At the GAM level, Sc6HfTi3N8 (Cm, monoclinic) (remark: doubtful: it includes the strain energy of another functional's geometry) shows an alloy formation enthalpy from the R-3m parent compounds Sc3Hf2N4 and Sc3Ti2N4 of 2.389 meV per atom.